First-principles data

hafnon (HfSiO₄), As interstitial (Asᵢ) by HSE (remark: a lower state may be missing; a charge may not be stable; the carriers may be the host's own; the host's gap may be too narrow; this method missed its lab check) => transition level above valence band (-3/-5) 7.21 eV, transition level below conduction band (-3/-5) 0.03 eV
orthorhombic YF₃, P interstitial (Pᵢ) by DD-RSH-CAM (remark: a lower state may be missing; the host's gap may be too wide; this method missed its lab check) => transition level above valence band (+3/+1) 7.43 eV, transition level below conduction band (+3/+1) 6.09 eV, transition level above valence band (+1/0) 7.93 eV, transition level below conduction band (+1/0) 5.59 eV, transition level above valence band (0/-1) 8.54 eV, transition level below conduction band (0/-1) 4.97 eV
wurtzite AlN in P6₃mc, Ti-H pair (Ti(Al)–Hᵢ), M_tot = 0 μ_B at q = +2, M_tot = 1 μ_B at q = +1, metastable state at q = +1 by DD-r2SCAN (remark: one charge is never the lowest (negative U); the pair isn't bound at some charges) => transition level above valence band (+2/+1) 3.42 eV, transition level below conduction band (+2/+1) 3.23 eV
zinc-blende CdTe in F-43m, interstitial F by HSE (remark: a lower state may be missing; spin-orbit coupling matters here, and is left out; this method missed its lab check) => transition level above valence band (+1/-1) 0.25 eV, transition level below conduction band (+1/-1) 1.33 eV
added Ir atom in a-Nb₂O₅, most stable site in each amorphous cell, cell-averaged by HSE06 on r2SCAN geometries (remark: not checked against measurements; a learned potential made the glass) => transition level above valence band (+3/+1) 2.83 eV
C1 N4 Si2 in Aea2, Cu atom occupying a Si lattice site (Cu(Si)) by DD-RSH-CAM (remark: less sure for a partly filled d or f shell; the carriers may be the host's own; a charge may not be stable; this method missed its lab check) => transition level above valence band (+3/+2) 0.32 eV, transition level below conduction band (+3/+2) 7.13 eV, transition level above valence band (-2/-3) 6.91 eV, transition level below conduction band (-2/-3) 0.55 eV
ordered Mg₀.₁₂₅Zn₀.₈₇₅Se in F4̄3m, Ti atom occupying a Zn lattice site (Ti(Zn)), ordered compound, not a random alloy, Wyckoff site 4b, 4 × Se at d_avg = 2.47 Å by HSE (remark: less sure for a partly filled d or f shell; the host's gap may be too narrow; this method missed its lab check) => transition level above valence band (+2/+1) 0.35 eV, transition level below conduction band (+2/+1) 2.15 eV, transition level above valence band (+1/0) 1.42 eV, transition level below conduction band (+1/0) 1.08 eV
α-Al₂O₃ in R3̄c, native Al interstitial (Alᵢ), M_tot = 0 μ_B at q = -1, M_tot = 1 μ_B at q = -2, metastable state at q = -1 by HISS (remark: this method missed its lab check) => transition level above valence band (-1/-2) 8.15 eV, transition level below conduction band (-1/-2) 1.30 eV
periclase (MgO), C atom occupying an O lattice site (C(O)), total magnetic moment 0 μB for q = +6 and 1 μB for q = +5 by HISS (remark: it has rearranged away from the named sites; one charge is never the lowest (negative U); an unsure charge correction; this method missed its lab check) => transition level above valence band (+6/+5) 0.61 eV, transition level below conduction band (+6/+5) 7.20 eV
YAG (Y₃Al₅O₁₂), Cr atom occupying an Al lattice site (Cr(Al)), Wyckoff 16a site, 6-fold coordinated by O, mean neighbour distance 1.92 Å by r2SCAN with HSE06 band edges (remark: less sure for a partly filled d or f shell; the host's gap may be too narrow; this method missed its lab check) => transition level above valence band (+2/+1) 0.91 eV, transition level below conduction band (+2/+1) 5.34 eV, transition level above valence band (+1/0) 2.05 eV, transition level below conduction band (+1/0) 4.20 eV
4H-SiC, F-Sc pair (F(C)–Sc(Si)), lowest-energy structure taken separately for each charge by r²SCAN (remark: its two charges lie on unlike sites or axes; not checked against measurements) => transition level above valence band (+1/0) 1.25 eV, pressure coefficient of the transition level's height above the valence band (+1/0) 9 meV/GPa, pressure coefficient of the transition level's depth below the conduction band (+1/0) -6 meV/GPa
ordered Hf₀.₅Zr₀.₅O₂ in P1̄, K atom occupying a Hf lattice site (K(Hf)), chemically ordered alloy by r2SCAN with HSE06 band edges (remark: a charge may not be stable; the host's gap may be too narrow; the carriers probably lie mostly on the host's atoms) => transition level above valence band (+1/-1) 1.20 eV, transition level below conduction band (+1/-1) 4.17 eV